Within the study of doping limits (r2SCAN+rVV10, against HSE06's band edges), ordered Bi2Te1.5S1.5 (R3m) is found to have an n-type Fermi-level pinning position below the conduction band edge of -0.30 eV.
Within the study of doping limits (r2SCAN, against HSE06's band edges), X2-Y2SiO5 (C2/c) is found to have an n-type Fermi-level pinning position below the conduction band edge of 0.56 eV and an E_F − E_V at the p-type doping limit of 1.07 eV.
SrGeSe2 (Pmc21) was studied in the study of doping limits (r2SCAN+rVV10, against HSE06's band edges), where its n-type Fermi-level pinning position below the conduction band edge equals -0.16 eV and its E_F − E_V at the p-type doping limit equals -0.10 eV.
Within the study of doping limits (r2SCAN, against HSE06's band edges), K4TeO5 (I4) is found to have an n-type Fermi-level pinning position below the conduction band edge of -0.23 eV.
Within the study of doping limits (r2SCAN, against HSE06's band edges), BaPt4As6 (C2/c) is found to have an n-type Fermi-level pinning position below the conduction band edge of -0.64 eV, an E_F − E_V at the p-type doping limit of -1.04 eV and a doping limit (lesser of n-type and p-type) of -1.04 eV.
Within the study of doping limits (r2SCAN+rVV10, against HSE06's band edges), Mg2ZnAs2 (magnesium zinc arsenide) (P3m1) is found to have an n-type Fermi-level pinning position below the conduction band edge of 0.21 eV and an E_F − E_V at the p-type doping limit of -0.48 eV.
CsGeTaS5 (P-1) was studied in the study of doping limits (r2SCAN, against HSE06's band edges), where its n-type Fermi-level pinning position below the conduction band edge equals -0.22 eV.
CaSb2Te4 (R-3m) was studied in the study of doping limits (r2SCAN+rVV10, against HSE06's band edges), where its n-type Fermi-level pinning position below the conduction band edge equals 0.69 eV and its E_F − E_V at the p-type doping limit equals 0.37 eV.
Within the study of doping limits (r2SCAN+rVV10, against HSE06's band edges), BiCuSe2 (bismuth copper selenide) (Pnma) is found to have an n-type Fermi-level pinning position below the conduction band edge of 0.22 eV and an E_F − E_V at the p-type doping limit of -0.13 eV.
Within the study of doping limits (r2SCAN+rVV10, against HSE06's band edges), trigonal Bi2Ge2Te5 is found to have an n-type Fermi-level pinning position below the conduction band edge of 0.70 eV and an E_F − E_V at the p-type doping limit of 0.30 eV.
CuCdAlTe3 (copper cadmium aluminum telluride) (Cm) was studied in the study of doping limits (r2SCAN, against HSE06's band edges), where its n-type Fermi-level pinning position below the conduction band edge equals 0.69 eV and its E_F − E_V at the p-type doping limit equals -0.06 eV.
Within the study of doping limits (r2SCAN, against HSE06's band edges), ordered In0.5Al0.5P (P-4m2) is found to have an n-type Fermi-level pinning position below the conduction band edge of -0.26 eV and an E_F − E_V at the p-type doping limit of -0.17 eV.
Within the study of doping limits (r2SCAN, against HSE06's band edges), Li2In2SiS6 (Cc) is found to have an n-type Fermi-level pinning position below the conduction band edge of 0.33 eV.
corundum-type Mg4Ta2O9 (P-3c1) was studied in the study of doping limits (r2SCAN, against HSE06's band edges), where its n-type Fermi-level pinning position below the conduction band edge equals 0.47 eV and its E_F − E_V at the p-type doping limit equals 1.68 eV.
Ca6HfO8 (calcium hafnium oxide) (Fm-3m) was studied in the study of doping limits (r2SCAN, against HSE06's band edges), where its n-type Fermi-level pinning position below the conduction band edge equals 0.26 eV, its E_F − E_V at the p-type doping limit equals 1.94 eV and its doping limit (lesser of n-type and p-type) equals 0.26 eV.
Within the study of doping limits (r2SCAN+rVV10, against HSE06's band edges), stannite Cu2ZnSiTe4 (I-42m) is found to have an n-type Fermi-level pinning position below the conduction band edge of 0.70 eV, an E_F − E_V at the p-type doping limit of -0.13 eV and a doping limit (lesser of n-type and p-type) of -0.13 eV.
Within the study of doping limits (r2SCAN+rVV10, against HSE06's band edges), ordered In0.5Al0.5Sb (P-4m2) is found to have an n-type Fermi-level pinning position below the conduction band edge of -0.08 eV, an E_F − E_V at the p-type doping limit of -0.55 eV and a doping limit (lesser of n-type and p-type) of -0.55 eV.
Within the study of doping limits (r2SCAN+rVV10, against HSE06's band edges), ordered CuInTe1.5S0.5 (C2) is found to have an n-type Fermi-level pinning position below the conduction band edge of 0.20 eV and an E_F − E_V at the p-type doping limit of -0.29 eV.
Within the study of doping limits (r2SCAN, against HSE06's band edges), TlBiO3 (R3c) is found to have an n-type Fermi-level pinning position below the conduction band edge of 0.65 eV and an E_F − E_V at the p-type doping limit of 1.12 eV.
Na2PdSe2 (sodium palladium selenide) (Cmc21) was studied in the study of doping limits (r2SCAN, against HSE06's band edges), where its n-type Fermi-level pinning position below the conduction band edge equals -0.17 eV and its E_F − E_V at the p-type doping limit equals -0.53 eV.
Na5PS4F2 (Amm2) was studied in the study of doping limits (r2SCAN+rVV10, against HSE06's band edges), where its n-type Fermi-level pinning position below the conduction band edge equals 1.42 eV.
BaAu2P4 (barium gold phosphide) (Fddd) was studied in the study of doping limits (r2SCAN, against HSE06's band edges), where its n-type Fermi-level pinning position below the conduction band edge equals -0.44 eV.
Al2GeSe (I-42d) was studied in the study of doping limits (r2SCAN, against HSE06's band edges), where its n-type Fermi-level pinning position below the conduction band edge equals 0.29 eV and its E_F − E_V at the p-type doping limit equals 0.37 eV.
AgCuAl2Se4 (silver copper aluminum selenide) (I-42m) was studied in the study of doping limits (r2SCAN, against HSE06's band edges), where its n-type Fermi-level pinning position below the conduction band edge equals 0.83 eV, its E_F − E_V at the p-type doping limit equals -0.29 eV and its larger of the doping-limit offsets E_C − E_lim(n) and E_lim(p) − E_V equals 0.83 eV.